Calculated properties

Compound  System  Method  Remark  Shortest distance from the molecule's Al to the surface's N [Å]  Shortest distance from the molecule's Cl to the surface's H [Å]  Maximum Al-Cl bond elongation upon adsorption [%]  Bader net charge of the adsorbate [e]
amorphous Si3N4 with 4.3 NH2 and 4.3 NH per nm²  AlCl3 adsorbed, 1.16 nm² cell  r2SCAN+rVV10  one patch of a glass that a learned potential made; the slab has a lower form  1.91  2.43  4  -0.03